First-principles data

harmonic transition-state theory on rev-vdW-DF2 predicts that the reaction N2H4* → 2 NH2* on Ir(111) precovered with 2.5 Me-amd per nm² (1.61 nm² cell, Me-amd: N,N'-dimethylacetamidinate) (remark: this method missed its lab check on clean surfaces' barriers) has a log10 k_fwd (s⁻¹) at 200 °C of 9.0, a log10 k_fwd (s⁻¹) at 300 °C of 9.6, a log10 k_fwd (s⁻¹) at 400 °C of 10.0 and a log10 of the backward rate constant in site⁻¹ s⁻¹ at 300 °C and unit coverages of 1.1.
harmonic transition-state theory on RPBE//rev-vdW-DF2 gives the reaction RuO4* → RuO3* + O* on Ru(0001) precovered with 5.9 CO per nm² (1.02 nm² cell) (remark: an adsorbed state may be short-lived; it may split as it lands; may be too fast, as any rise to the separated fragments isn't counted) a log10 k_fwd (s⁻¹) at 200 °C of 12.8, a log10 k_fwd (s⁻¹) at 300 °C of 12.8 and a log10 k_fwd (s⁻¹) at 400 °C of 12.8.